Simulation summary

formula & symmetry & method & mean atomic volume [Å³ per atom] \\
\hline
VPd5 & C2/m & DFT-r2SCAN & 14.7 \\